formula  symmetry  theory  permittivity at 633 nm (ε1)  permittivity at 633 nm (ε2)
Hf3RhPd2Al3  P-62m, #189  DFT (r2SCAN)  -1.1  17